r²SCAN predicts that ordered Hg₀.₇₅Cd₀.₂₅Se₀.₅Te₀.₅ (R3m, #160) has a formation energy of -0.32 eV/atom.